Crystal  Case  Theory  Remark  O contribution to the valence band maximum  Zn contribution to the valence band maximum  O character of the CBM  Zn character of the CBM  Mg character of the CBM
a (111) superlattice of rock-salt MgO and ZnO  1 and 1 cation planes in turn, stress-free, space group R-3m  r2SCAN+rVV10  not checked against measurements  0.79  0.20  0.44  0.41  0.14